{"formula": "interstitial H in amorphous In-Mg-Zn oxide (In:Mg:Zn = 3:1:2)", "case": "12 sampled sites that can trap electrons, Fermi level at the conduction band minimum", "xc": "DFT-r2SCAN", "remark": "a learned potential made the glass; not checked against measurements", "share of sites whose stable charge is +1 [%]": 100}